We ran DFT-r2SCAN on monoclinic La4Sn2O (P2_1/m, no. 11) and found that its 5d-projected electron count per La site in the occupied bands is 1.9, its centre of gravity of the occupied La 5d states with respect to the Fermi energy is -2.09 eV, its 4f-projected electron count per La site in the occupied bands is 0.2, its centre of gravity of the occupied La 4f states with respect to the Fermi energy is -1.97 eV, its 5s-projected electron count per Sn site in the occupied bands is 1.4 and its centre of gravity of the occupied Sn 5s states with respect to the Fermi energy is -6.96 eV. When Ba2GeSi (P21/m) is calculated with DFT-r2SCAN, the 3p-projected electron count per Si site in the occupied bands is 3.5 and the centre of gravity of the occupied Si 3p states with respect to the Fermi energy is -2.21 eV. We ran r2SCAN+rVV10 on orthorhombic K2AgTaS4 (Fddd, no. 70) and found that its 3p-projected electron count per K site in the occupied bands is 6.0, its occupied K 3p band center relative to the valence band maximum is -13.24 eV, its 4d-projected electron count per Ag site in the occupied bands is 9.8, its occupied Ag 4d band center relative to the valence band maximum is -3.45 eV, its 5d-projected electron count per Ta site in the occupied bands is 3.8 and its 3p-projected electron count per S site in the occupied bands is 4.8. We ran DFT-r2SCAN on rhombohedral Mn3N2 (R-3c, no. 167) and found that its 3d-projected electron count per Mn site in the occupied bands is 5.4, its centre of gravity of the occupied Mn 3d states with respect to the Fermi energy is -3.41 eV, its 2p-projected electron count per N site in the occupied bands is 4.4 and its centre of gravity of the occupied N 2p states with respect to the Fermi energy is -5.43 eV. When V5Mo4Ru (P4/mmm) is calculated with DFT-r2SCAN, the 3d-projected electron count per V site in the occupied bands is 3.8, the centre of gravity of the occupied V 3d states with respect to the Fermi energy is -1.90 eV, the 4d-projected electron count per Mo site in the occupied bands is 5.4, the centre of gravity of the occupied Mo 4d states with respect to the Fermi energy is -2.29 eV, the 4d-projected electron count per Ru site in the occupied bands is 7.3 and the centre of gravity of the occupied Ru 4d states with respect to the Fermi energy is -3.26 eV. When Rb3PaU2O9 (P-3m1) is calculated with DFT-r2SCAN, the 6d-projected electron count per U site in the occupied bands is 1.6, the occupied U 6d band center relative to the valence band maximum is -4.34 eV, the 5f-projected electron count per U site in the occupied bands is 2.6, the occupied U 5f band center relative to the valence band maximum is -1.97 eV, the 2p-projected electron count per O site in the occupied bands is 4.7 and the occupied O 2p band center relative to the valence band maximum is -3.37 eV. When Zn5Ga2Al12 (Immm) is calculated with DFT-r2SCAN, the 3d-projected electron count per Zn site in the occupied bands is 9.9, the centre of gravity of the occupied Zn 3d states with respect to the Fermi energy is -7.98 eV, the 4s-projected electron count per Ga site in the occupied bands is 1.2, the centre of gravity of the occupied Ga 4s states with respect to the Fermi energy is -6.10 eV, the 4p-projected electron count per Ga site in the occupied bands is 2.2 and the centre of gravity of the occupied Ga 4p states with respect to the Fermi energy is -4.03 eV. We ran DFT-r2SCAN on orthorhombic Sc2Ga2Al (Fdd2, no. 43) and found that its 3p-projected electron count per Al site in the occupied bands is 2.3 and its centre of gravity of the occupied Al 3p states with respect to the Fermi energy is -3.28 eV.